r²SCAN gives Sr3Al10Si2 (strontium aluminum silicide) (I4/mmm) a γ (most stable face and termination) of 0.71 J m⁻².
r²SCAN predicts that the Mo-Rh-Al compound Mo23Rh4Al3 (P4/mmm) has a γ (most stable face and termination) of 1.98 J m⁻².
r²SCAN predicts that Hf5GaSb3 (hafnium gallium antimonide) (P6_3/mcm) has a γ (most stable face and termination) of 0.72 J m⁻² and an electron work function for the energetically most favorable surface orientation and termination of 4.16 eV.
r²SCAN predicts that KSc3As2Te2 (R-3m) has a γ (most stable face and termination) of 0.52 J m⁻².
r²SCAN gives Ba5Hf4TaN10 (P4/n) a γ (most stable face and termination) of 0.43 J m⁻².
r²SCAN gives CsCoZr3SiS3 (R-3m) a γ (most stable face and termination) of 0.32 J m⁻² and an electron work function for the energetically most favorable surface orientation and termination of 1.94 eV.
r²SCAN predicts that the Y-Mg-Al compound YMgAl (P-62m) has a γ (most stable face and termination) of 1.13 J m⁻², an electron work function for the energetically most favorable surface orientation and termination of 3.63 eV and an aluminum share of the lowest-energy facet viewed down the surface normal of 15 %.
r²SCAN predicts that LaY2Hf6N9 (lanthanum yttrium hafnium nitride) (P-31m) has a γ (most stable face and termination) of 1.40 J m⁻² and an electron work function for the energetically most favorable surface orientation and termination of 1.77 eV.
r²SCAN+rVV10 predicts that CsTa4Te8 (cesium tantalum telluride) (P-6m2) has a γ (most stable face and termination) of 0.18 J m⁻² and an electron work function for the energetically most favorable surface orientation and termination of 2.52 eV.
PBEsol predicts that La2ThV2N6 (I4/mmm) has a γ (most stable face and termination) of 0.96 J m⁻² and an electron work function for the energetically most favorable surface orientation and termination of 1.83 eV.
r²SCAN predicts that Mn4AlB4 (manganese aluminum boride) (Immm) (element: Al) has a γ (most stable face and termination) of 1.62 J m⁻², an electron work function for the energetically most favorable surface orientation and termination of 4.03 eV and an aluminum share of the lowest-energy facet viewed down the surface normal of 88 %.
r²SCAN gives Sc7O6N2 (Fm-3m) a γ (most stable face and termination) of 1.17 J m⁻² and an electron work function for the energetically most favorable surface orientation and termination of 1.72 eV.
r²SCAN gives Ti5CN4 (R-3m) a γ (most stable face and termination) of 1.56 J m⁻² and an electron work function for the energetically most favorable surface orientation and termination of 2.99 eV.
r²SCAN gives SrZr2Ga2O (strontium zirconium gallium oxide) (Pmmn) a γ (most stable face and termination) of 0.34 J m⁻² and an electron work function for the energetically most favorable surface orientation and termination of 3.00 eV.
r²SCAN predicts that K2Sc12Ge3P2S10 (C2/m) has a γ (most stable face and termination) of 0.35 J m⁻² and an electron work function for the energetically most favorable surface orientation and termination of 0.97 eV.
r²SCAN gives K2Hf9N12 (potassium hafnium nitride) (C2/m) a γ (most stable face and termination) of 0.42 J m⁻².
r²SCAN predicts that the Ba-Cu-Al compound BaCu9Al4 (I4/mcm) has a γ (most stable face and termination) of 0.64 J m⁻² and an electron work function for the energetically most favorable surface orientation and termination of 2.01 eV.
r²SCAN gives Sc8C3O5 (P4132) a γ (most stable face and termination) of 1.34 J m⁻².
PBEsol predicts that La11AgAl6B60 (lanthanum silver aluminum boride) (P4/mmm) (element: Al) has a γ (most stable face and termination) of 1.14 J m⁻², an electron work function for the energetically most favorable surface orientation and termination of 4.39 eV and an aluminum share of the lowest-energy facet viewed down the surface normal of 75 %.
r²SCAN predicts that the Ni-Zn-Sn compound Ni4Zn3Sn (C2/m) has a γ (most stable face and termination) of 0.81 J m⁻².
r²SCAN predicts that Mn4Al3 (C2/m) has a γ (most stable face and termination) of 1.43 J m⁻², an electron work function for the energetically most favorable surface orientation and termination of 4.16 eV and an aluminum share of the lowest-energy facet viewed down the surface normal of 71 %.
r²SCAN predicts that the Ni-Rh-Ga compound Ni8RhGa (Cmmm) (element: Rh) has a γ (most stable face and termination) of 1.55 J m⁻² and an electron work function for the energetically most favorable surface orientation and termination of 4.91 eV.
r²SCAN+rVV10 gives the Ba-Zn-Ga compound Ba3ZnGa (Cmcm) a γ (most stable face and termination) of 0.27 J m⁻² and an electron work function for the energetically most favorable surface orientation and termination of 2.57 eV.
PBEsol gives the Li-Ta-Ru compound LiTa2Ru3 (P4/mmm) a γ (most stable face and termination) of 0.75 J m⁻² and an electron work function for the energetically most favorable surface orientation and termination of 3.13 eV.
PBEsol predicts that Ba10Sr6La4Cu5O10N10 (Immm) has a γ (most stable face and termination) of 0.22 J m⁻².
r²SCAN+rVV10 gives BaThSnO (P4/nmm) a γ (most stable face and termination) of 0.37 J m⁻² and an electron work function for the energetically most favorable surface orientation and termination of 2.59 eV.
r²SCAN predicts that the Ba-Mg-Au compound Ba3MgAu5 (Pnma) has a γ (most stable face and termination) of 0.46 J m⁻² and an electron work function for the energetically most favorable surface orientation and termination of 2.40 eV.
r²SCAN+rVV10 predicts that CaTh2N3 (calcium thorium nitride) (P-3m1) has a γ (most stable face and termination) of 1.08 J m⁻² and an electron work function for the energetically most favorable surface orientation and termination of 2.46 eV.
r²SCAN gives La2HfN3 (lanthanum hafnium nitride) (P4/nmm) a γ (most stable face and termination) of 1.12 J m⁻² and an electron work function for the energetically most favorable surface orientation and termination of 2.46 eV.
r²SCAN gives Sr2LaW2N6 (strontium lanthanum tungsten nitride) (I4/mmm) a γ (most stable face and termination) of 0.62 J m⁻² and an electron work function for the energetically most favorable surface orientation and termination of 1.37 eV.
r²SCAN gives SrLaScIrSiO3 (P4/nmm) a γ (most stable face and termination) of 0.80 J m⁻² and an electron work function for the energetically most favorable surface orientation and termination of 2.56 eV.
r²SCAN gives CsNb16V9Cr12Si6Bi2 (P-6m2) a γ (most stable face and termination) of 0.18 J m⁻² and an electron work function for the energetically most favorable surface orientation and termination of 1.65 eV.